Calculated properties

parallel bilayer of Sb2Te3 in AbCaB AbCaB stacking, sites lettered from the bottom, anions in capitals by HSE06-D3(BJ) on r2SCAN+rVV10 geometries (remark: not checked against measurements; sensitive to the layer spacing, which this method didn't relax) => energy relative to AbCaB CaBcA stacking 69.11 meV per unit cell